First-principles data

crystal; space group; method; mean electron effective mass [electron masses]
monoclinic SnGe₂SiS₅; Cm, monoclinic; DFT-PBE; 0.65